## WMo2GaB3 (space group No. 63), neutral missing gallium atom
r²SCAN results
vacancy-induced change in total magnetic moment: 0.00 μB

## BaCo2(AsO4)2 (BCAO) (space group No. 148), neutral missing oxygen atom
r2SCAN+U results
vacancy-induced change in total magnetic moment: 0.00 μB

## tetragonal LaBiOS2, neutral missing sulfur atom
r2SCAN+rVV10 results
vacancy-induced change in total magnetic moment: 0.00 μB

## Zn2SiS4 (space group No. 20), neutral missing zinc atom
r²SCAN results
vacancy-induced change in total magnetic moment: 0.00 μB

## Sr9Bi2Te6 (space group No. 14), neutral missing tellurium atom
r2SCAN+rVV10 results
vacancy-induced change in total magnetic moment: 0.00 μB